DFT results

Crystal	System	Method	Remark	Result
O vacancy near the HfO₂/In-terminated InP(001) interface	0.3 Å into the amorphous HfO2 from interface 1, the upper cation-terminated (001) face of InP against HfO2, at a site bonded to 1 Hf + 2 In	HSE06	one site in one model; this method missed its lab check	isotropic hyperfine coupling constant A_iso of the 115In nucleus with the most spin density, charge state +1 3143.2 MHz
P vacancy near the pseudomorphic In₀.₅Ga₀.₅P/GaAs(001) interface	3.5 angstroms inside the In₀.₅Ga₀.₅P from interface 1, at a site with 2 Ga and 2 In bonds	HSE06	one site in one model; this method missed its lab check	isotropic hyperfine coupling constant A_iso of the 115In nucleus with the most spin density, charge state -2 2481.0 MHz